| compound | space group | theory | result |
|---|---|---|---|
| monoclinic KCrF<sub>3</sub> | C2/m | r2SCAN+U | mass density 3.38 g cm⁻³; energy relative to the most stable decomposition products 39 meV per atom |
| orthorhombic SrCaCo<sub>2</sub>O<sub>5</sub> | Pmc2<sub>1</sub> | DFT-r2SCAN | E<sub>f</sub> -2.12 eV per atom |
| orthorhombic KAgPtO<sub>2</sub> | Cmcm | DFT-HSE06 | atomic volume 16.7 Å3/atom |
| cubic Cr<sub>3</sub>Ga | Pm-3n | DFT-PBE | mass density 7.74 g cm⁻³; energy relative to the most stable decomposition products 10 meV per atom; cohesive energy (E<sub>coh</sub>) 3.78 eV per atom; DOS at the Fermi level 0.71 per eV per atom |